Ta4CoGe [I422, tetragonal] | DFT (PBEsol) | calculated band gap 0.00 eV